Calculated properties

* Al₃Ti₂W (Amm2, no. 38), uniaxially strained by -1.2% along [001]: PET-OMat-S (machine-learned potential) volume per atom 15.8 Å³/atom
* Fe₃B (Pnma, no. 62), under biaxial strain of +2% in the (010) plane: DFT-PBEsol volume per atom 9.5 Å³/atom
* Al₂ZnMg₂ (P2/m, no. 10): DFT-HSE06 volume per atom 18.7 Å³/atom
* AgH₂OCl (Pmma, no. 51), under biaxial strain of +1% in the (001) plane: DFT-PBEsol volume per atom 13.3 Å³/atom
* AlCu₃Ni (I4mm, no. 107), external pressure of 2.5 GPa: SG4 volume per atom 11.5 Å³/atom
* BiPbCa₂O₆ (R3, no. 146), under biaxial strain of -0.5% in the (10-10) plane: MACE-MPA-0 (machine-learned potential) volume per atom 14.9 Å³/atom
* Cu₁₅Pt (P-6m2, no. 187): r2SCAN+SOC volume per atom 11.8 Å³/atom
* AlInScMg (Pmmm, no. 47): AM05 volume per atom 19.8 Å³/atom